Simulation summary

clean Co(0001), ordered monolayer of the phosphonic acid C11H25O4P (R-PO(OH)2 → RPO3H* + ½ H2, R = 11-hydroxyundecyl), grafting density 4.76 molecules/nm², 1 per simulation cell by optB88-vdW on rev-vdW-DF2 geometries (remark: not checked against measurements; noisy by about 0.05 eV) -> work function of the bare surface 5.24 eV
amorphous InGaZnO4 generated with a cooling rate of 3 K/ps, In atom (neighbours O at 2.10, 2.11, 2.17, 2.17 and 2.35 Å; H at 2.17 Å; nearest metal Zn at 3.08 Å; 2.17 Å from the defect) at an O vacancy holding one H (charge 0; as H on metal; the missing O was bonded to 2 In, 1 Ga and 1 Zn; nearest metals Zn at 1.9 Å, Ga at 1.9 Å, In at 2.0 Å, In at 2.4 Å and Zn at 3.2 Å) by HSE06 on r2SCAN geometries (remark: not checked against measurements; a learned potential made the glass; it may ionize in a larger cell; this method's Ga and In couplings were 30 to 70% too small in two measured radicals; the isotropic part lacks core polarization; this form is never the stable one in HSE06) -> isotropic hyperfine constant A_iso of ¹¹⁵In 85.0 MHz, ¹¹⁵In hyperfine coupling tensor principal component (smallest in magnitude) 76.0 MHz, ¹¹⁵In hyperfine coupling tensor principal component (intermediate in magnitude) 78.0 MHz, principal value of A(¹¹⁵In) with the largest magnitude 102 MHz
CoAl (cobalt aluminide) (space group Pm-3m), cleavage along the (111) plane, cleavage between adjacent Al and Co planes spaced 0.81 Å apart by r2SCAN (remark: not checked against measurements; r2SCAN probably overstates the clean faces' magnetism) -> relaxed work of separation W_sep in the 1×1 surface cell (both surfaces combined) 5.59 J/m2, unrelaxed work of separation (both surfaces combined) 5.76 J/m2, theoretical cohesive strength for rigid-block separation 35.2 GPa, opening δ at σ_max 0.6 Å, unrelaxed cleavage energy per broken bond 0.41 eV
anatase TiO2 with 2 Nd for Ti and 1 O vacancy in 8 formula units, lowest arrangement found, stress-free, space group P1, the ideal anatase cell's axes a ≤ b, single domain at 0 K and fixed strain by PBEsol (remark: the same calculation in r2SCAN+rVV10 missed its lab check; the anatase cell is probably only metastable; the anatase cell is partly reconstructed) -> smallest principal value of the zero-frequency dielectric tensor 14.4, intermediate principal value of the static permittivity tensor 16.8, maximum static dielectric eigenvalue ε_max 25.2